First-principles data

Compound, Case, Functional, Remark, ¹¹⁵In quadrupolar coupling constant C_Q [MHz]
low-density amorphous InGaZnO4 (5.24 g/cm³), "In atom (bonded to 5 O; to 6 O without the defect; 3.55 Å from the defect) at an O vacancy holding two H (charge 0; as two H on metals; the missing O was bonded to 2 Ga and 1 Zn; nearest metals Ga at 1.7 Å, Ga at 1.9 Å, Zn at 3.4 Å, In at 3.9 Å and Ga at 4.1 Å)", HSE06 on r2SCAN geometries, "such values missed their lab check, which had only other elements; a learned potential made the glass; the sign means little, as η is near 1", -219